Simulation summary

formula & system & functional & remark & result \\
\hline
a-In–Ga–Zn–O with cation ratio In:Ga:Zn = 1:1:2 & In atom (bonded to 6 O; 2.89 Å from the defect) at an O vacancy holding two H (charge +2; as one H on metal and a hydroxyl; the missing O was bonded to 1 In, 1 Ga and 2 Zn; nearest metals In at 2.0 Å, Zn at 2.2 Å, Zn at 2.4 Å, Ga at 2.6 Å and Zn at 3.5 Å) & r²SCAN & not checked against measurements; a learned potential made the glass; includes a lasting rearrangement of the glass; without the cell's charged background, about 0.2 eV higher per unit of positive charge; with the core hole its sign may differ & ΔE_B(In 1s, initial state) with respect to the pristine-film In average -0.10 eV; ΔE_B(In 1s, initial state) with respect to the same site in the defect-free cell 0.15 eV \\
dissociation of adsorbed SiH into adsorbed H and Si on Ir(211) & - & harmonic transition-state theory on optB88-vdW//rev-vdW-DF2 & the same calculation in rev-vdW-DF2 missed its lab check on barriers & lg(k_fwd/s⁻¹) at 200 °C 10.4; lg(k_fwd/s⁻¹) at 300 °C 10.9; lg(k_fwd/s⁻¹) at 400 °C 11.2; log10 of the reverse rate coefficient in s⁻¹ per surface site at 300 °C, for unit coverages of the reacting species 7.8 \\
gas-phase ion-pair formation e⁻ + SnMeI → SnI⁺ + CH3⁻ + e⁻ & - & ωB97M-V//ωB97X-D3(BJ) & not checked against measurements & thermochemical threshold at 0 K 9.28 eV \\
CuAu-I GaAlAs₂ & Pᵢ center, ordered alloy & r²SCAN & - & nearest-neighbour P–Ga distance, charge state +1 2.24 Å; nearest-neighbour P–As distance, charge state 0 2.30 Å; nearest-neighbour P–Ga distance, charge state -1 2.26 Å \\
amorphous In-Ga-Zn oxide (In:Ga:Zn = 2:1:2) & Ga atom (neighbours O at 1.86, 1.89 and 1.90 Å; H at 1.60 Å; nearest metal Ga at 2.99 Å; 1.6 Å from the defect) at interstitial H (charge -1; as H on metal; nearest metals Ga at 1.6 Å, Ga at 2.1 Å, Zn at 2.9 Å, Ga at 3.2 Å and Ga at 3.2 Å) & r2SCAN ΔSCF & not checked against measurements; a learned potential made the glass; usually not the lowest form at this charge; without the cell's charged background, about 0.2 eV higher per unit of positive charge & Ga 2p core-level binding energy shift relative to the Ga average in the defect-free film -0.05 eV \\
Al/F co-substituted polar orthorhombic Hf₀.₅Zr₀.₅O₂, Al at 3.12% of the cation sublattice and F at 1.56% of the anion sublattice & fully relaxed Zr₁₆Hf₁₅AlO₆₃F supercell, one special quasi-random structure & HSE06 & - & ε_r^S (static, mean) 22.7; ε_a at fixed strain (static, long axis) 19.3; ε_22(0), electronic plus ionic, at fixed strain 24.5; static dielectric constant parallel to the polarization axis c at constant strain 24.3 \\
gaseous MoO(NH2)⁺ & triplet, cation of: amidooxomolybdenum & B2GP-PLYP-D3(BJ)//ωB97X-D3(BJ) & the singlet is spin-contaminated, so the true gap is probably about twice this & electronic energy of the singlet state with respect to the triplet state 0.23 eV \\
α-cristobalite SiO₂(101) with 4.9 single Si-OH groups per nm² & reaction O-H* + AlMe2(OiPr) → O-AlMe(OiPr)* + CH4 (first ligand exchange), in-plane supercell area 1.63 nm² & transition-state theory on RPBE//r2SCAN+rVV10 & r2SCAN+rVV10 missed its lab check on barriers & common logarithm of the rate constant in s⁻¹ for the adsorbed reactant to cross the barrier at 100 °C 6.9; common logarithm of the rate constant in s⁻¹ for the adsorbed reactant to cross the barrier at 200 °C 8.3; common logarithm of the rate constant in s⁻¹ for the adsorbed reactant to cross the barrier at 300 °C 9.3; common logarithm of the rate constant in s⁻¹ for the adsorbed reactant to cross the barrier at 400 °C 9.9 \\
adsorbed cyclo-C(C)CHCHCHCH on the (111) surface of rhodium & - & RPBE//rev-vdW-DF2 & the same calculation in rev-vdW-DF2 missed its lab check & formation energy with CH₄(g) and H₂(g) as reference states 7.90 eV \\
gas-phase abstraction Ni(tmeda)Cl2 + CH3 → Ni(CH3N(CH3)CH2CHN(CH3)CH3)Cl2 + CH4 & tmeda: tetramethylethylenediamine & r2SCAN-D4//ωB97X-D3(BJ) & the same calculation in ωB97M-V missed its lab check on activation energies; spin-contaminated & Δ‡H at 298 K (doublet PES, referenced to separated reactants) 22.1 kJ mol⁻¹ \\
adsorbate-free cubic-phase TaN(100) with structural distortion & surface Ta atom (bonded to 5 N, and to C of the adsorbate; 0.6 Å below the adsorbate-free surface's top heavy atom; one of 2 alike) beside intact adsorbed hexafluoroacetylacetone (enol), at a coverage of 0.65/nm² & PBEsol ΔSCF on r2SCAN+rVV10 geometries & its lab check passed, but had no case like this; the thin slab distorts; the surface is metastable, as it has a lower form; the slab is probably too thin, so it may be 0.4 eV off; its calibration, in a metal, may not carry over & Ta 4f7/2 core-level binding energy relative to E_F (calibrated against one experimental peak) 23.62 eV \\
a-GaZnO (Ga:Zn = 1:5) & O atom (bonded to 1 Ga and 2 Zn at 1.80 to 1.91 Å), quenched sample no. 1, free of defects & HSE06 on r2SCAN geometries & such values missed their lab check; a learned potential made the glass; the sign means little, as η is near 1 & C_Q(¹⁷O) -2.62 MHz \\
a-In–Ga–Zn–O with cation ratio In:Ga:Zn = 2:2:1 & O atom (bonded to 2 In, 1 Ga and 1 Zn at 1.84 to 2.60 Å), quenched sample no. 3, free of defects & r²SCAN & such values missed their lab check; a learned potential made the glass & C_Q(¹⁷O) -3.98 MHz; η_Q 0.54 \\
a-Ga₂O₃ & Ga atom (neighbours O at 1.87, 1.87, 1.88 and 1.91 Å; nearest metal Ga at 2.91 Å; 5.19 Å from the defect) at interstitial H (charge 0; as a hydroxyl; nearest metals Ga at 2.2 Å, Ga at 2.6 Å, Ga at 2.7 Å, Ga at 2.7 Å and Ga at 2.7 Å) & r²SCAN & a learned potential made the glass; this form is never the stable one in HSE06 & atomic s spin population ρ_s in the PAW sphere 0.002 electrons; p spin population ρ_p inside the atom's PAW sphere 0.001 electrons; d component of the site-projected spin magnetisation (PAW sphere) 0.001 electrons \\
splitting of Sc(C₂H₄)Cl₂* into ScCl₂* + C₂H₄* on the mixed aluminum/scandium-terminated Al₃Sc(111) surface & - & optB88-vdW//rev-vdW-DF2 & the same calculation in rev-vdW-DF2 missed its lab check & activation barrier relative to the adsorbed reactant 0.38 eV \\
a-In₂O₃ & O atom (bonded to 3 In; 3.97 Å from the defect) at interstitial H (charge -1; as H on metal; nearest metals In at 1.8 Å, In at 2.0 Å, In at 3.1 Å, In at 3.4 Å and In at 3.4 Å) & HSE06 on r2SCAN geometries & such values missed their lab check; a learned potential made the glass; usually not the lowest form at this charge; includes a lasting rearrangement of the glass & C_Q(¹⁷O) 2.67 MHz \\